Relaxed structures from a DFT study of a free-standing (101) film of 6 cation layers cut from polar orthorhombic (Pca21) HfO2; polar axis c, with 3 H2O taken up on each face and 1 × (H⁺ taken off on the positive face and H⁺ added on the negative face) per 36 Å² cell

They can include metastable forms, forms that only their symmetry keeps from distorting, and reference structures, such as a clean host or a free molecule. Many lattices were held, and may come from another functional. Learned potentials proposed many of the starting structures, and made any amorphous part.

A film (12 H, 12 Hf and 30 O atoms), relaxed in r2SCAN+rVV10:
54
Lattice="5.0147 0 0 0 7.2581 0 0 0 29.7" pbc="T T F"
H 0.608 4.152 7.022
H 0.428 0.18 7.317
H 1.252 6.081 7.523
O 1.228 4.583 7.615
O 1.267 7.108 7.657
H 4.179 1.68 8.718
H 3.373 5.847 8.885
O 4.327 0.906 9.275
O 2.67 5.786 9.541
O 2.033 2.19 9.565
Hf 1.228 4.068 9.632
O 4.393 3.52 9.789
Hf 1.287 0.336 9.861
O 0.353 5.876 10.478
Hf 3.652 2.196 11.181
O 2.256 3.927 11.437
O 2.681 0.186 11.45
O 0.409 1.268 11.571
Hf 3.694 5.508 11.584
O 4.634 3.866 12.391
Hf 1.383 0.323 13.171
O 2.785 2.027 13.172
O 4.661 6.502 13.224
O 2.315 5.583 13.31
Hf 1.377 3.66 13.396
O 0.455 1.962 14.203
Hf 3.714 5.688 14.929
O 2.354 0.174 15.035
O 2.763 3.69 15.107
O 0.403 4.596 15.089
Hf 3.713 1.808 15.183
O 4.691 0.056 15.923
Hf 1.378 3.801 16.759
O 2.695 5.525 16.784
O 2.266 1.866 16.895
O 4.657 2.686 16.932
Hf 1.411 7.184 17.012
O 0.39 5.451 17.789
O 2.882 0.005 18.554
Hf 3.592 1.96 18.563
O 0.426 0.909 18.713
O 2.396 3.721 18.673
Hf 3.666 5.362 18.754
H 0.69 0.504 19.547
H 0.67 3.576 19.48
O 4.717 3.566 19.614
O 3.231 1.405 20.696
O 3.775 6.079 20.671
H 3.394 0.418 20.828
H 4.609 3.516 21.235
H 3.606 1.928 21.436
H 3.998 5.501 21.41
O 4.342 3.399 22.191
H 0.149 3.283 22.678

A film (12 H, 12 Hf and 30 O atoms), relaxed in r2SCAN+rVV10:
54
Lattice="5.0147 0 0 0 7.2581 0 0 0 28.3" pbc="T T F"
H 0.628 4.145 6.986
H 0.421 0.174 7.297
H 1.256 6.079 7.494
O 1.238 4.581 7.585
O 1.264 7.106 7.631
H 4.183 1.682 8.687
H 3.374 5.844 8.855
O 4.33 0.907 9.244
O 2.036 2.19 9.535
O 2.673 5.787 9.512
Hf 1.231 4.069 9.602
Hf 1.289 0.336 9.833
O 4.396 3.52 9.756
O 0.355 5.876 10.449
Hf 3.654 2.197 11.149
O 2.684 0.188 11.42
O 2.258 3.927 11.406
O 0.41 1.268 11.541
Hf 3.695 5.51 11.554
O 4.637 3.868 12.36
Hf 1.385 0.324 13.142
O 2.787 2.029 13.141
O 4.661 6.505 13.196
O 2.318 5.585 13.277
Hf 1.378 3.664 13.366
O 0.46 1.965 14.173
Hf 3.716 5.692 14.899
O 2.357 0.17 15.004
Hf 3.711 1.806 15.142
O 2.766 3.695 15.077
O 0.409 4.607 15.058
O 4.698 0.06 15.899
Hf 1.38 3.797 16.728
O 2.699 5.531 16.764
O 2.282 1.86 16.854
O 4.66 2.699 16.881
Hf 1.408 7.195 17.003
O 0.394 5.456 17.777
Hf 3.628 1.967 18.513
O 2.909 0.006 18.565
O 2.386 3.704 18.617
O 0.453 0.938 18.665
Hf 3.644 5.332 18.697
H 0.714 0.546 19.532
H 0.622 3.579 19.528
O 4.667 3.578 19.593
O 3.445 1.473 20.724
O 3.46 5.874 20.724
H 3.413 0.504 20.874
H 1.748 6.521 21.004
H 0.177 6.464 21.081
O 0.941 7.069 21.088
H 4.208 1.821 21.201
H 3.584 5.123 21.314
